Simulation summary

Crystal & Space group & System & Theory & Remark & Result & measured \\
\hline
MoReS$_{2}$Se$_{2}$ & - & freestanding sheet, +0.5% biaxial strain in its plane & GGA-PBEsol & - & density of states within about 0.2 eV of the Fermi level 0.531 states/eV per atom & - \\
Fe$_{8}$O$_{16}$SnZn$_{3}$ & #115 & - & PBE+U & - & volume 11 Å³ per atom & - \\
Sr2FeSeO6 & Fm-3m & - & GGA-PBEsol & - & density of states within about 0.2 eV of the Fermi level 0.100 states/eV per atom; spin polarisation near the Fermi level 34.23 %; largest spin moment on one atom 3.507 μB & - \\
GeSb$_{2}$Se$_{4}$ & #119 & - & GGA-PBE & - & lattice constant a 5.733 Å; lattice constant c 11.34 Å; density 5.631 g/cm³; mean distance to the nearest neighbour 2.840 Å & - \\
LuO$_{4}$Ta & #115 & on the lattice of ScTaO4 & GGA-PBE & - & computed smallest direct gap 2.772 eV & - \\
B$_{2}$CoNi$_{3}$ & #42 & -2% uniaxial strain along [001] & GGA-PBEsol & - & longest distance from Co to its first shell of neighbours 2.681 Å; mean transverse strain 0.616 % & - \\
Hf$_{2}$Se$_{6}$Ti & - & freestanding sheet, +2% uniaxial strain in its plane, at right angles to a shortest lattice vector & GGA-PBEsol & - & energy relative to the unstrained cell 2.538 meV/atom; uniaxial stress, positive in tension 1.174 N/m & - \\
F$_{6}$MgMn$_{2}$ & #164 & - & SevenNet-0 (machine-learned potential) & not the ground state & shear modulus (Hill average) 21.17 GPa; Young's modulus (Hill average) 59.16 GPa; elastic constant C11 123.5 GPa; elastic constant C12 73.89 GPa; elastic constant C13 87.54 GPa; elastic constant C33 116.9 GPa & - \\
C$_{3}$NbTaTi & #156 & +2.25% biaxial strain in the (10-10) plane & LDA & - & lattice constant c 7.721 Å; density 9.189 g/cm³; mean distance to the nearest neighbour 2.178 Å; shortest distance from Ti to its first shell of neighbours 2.155 Å; longest distance from Ti to its first shell of neighbours 2.213 Å; strain normal to the (10-10) plane -1.341 % & - \\
quartz (O$_{2}$Si) & #154 & +1% biaxial strain in the (0001) plane, other dimensions held & GGA-PBE & - & electron effective mass 0.83 electron masses & O2Si (amorphous): electron mass 0.5 m_e (film, tunnelling effective mass, thermally grown thin oxide, Fowler-Nordheim tunnelling) \\
GaInN$_{4}$Sc$_{2}$ & #156 & P3m1 order with 10% unlike pairs & GGA-PBE & - & formation energy -0.9 eV per atom & - \\
GaMgO$_{4}$Sc & #160 & - & GGA-PBEsol & - & formation energy -2.8 eV per atom & - \\